First-principles data

orthorhombic SrPbHfRuO$_{6}$ (Pmmm) by LDA (remark: doubtful: it includes the strain energy of another functional's geometry) -> formation energy referenced to the P4/mmm phases of Sr$_{2}$HfRuO$_{6}$ and Pb$_{2}$HfRuO$_{6}$ -2.468 meV per atom